First-principles data

We ran TASK on an O vacancy near the interface of a-Al₂O₃ on In₂O₃(001) in the bixbyite (Ia-3) structure (0.0 angstroms inside the Al₂O₃ (amorphous) from interface 2) (remark: one site in one model; the defect moves or rebonds away from this site; includes a wider rearrangement of the stack; a lower structure may be missing; the same calculation in HSE06 missed its lab check) and found that its E(+2/0) − E_V in bixbyite In₂O₃ is 2.04 eV.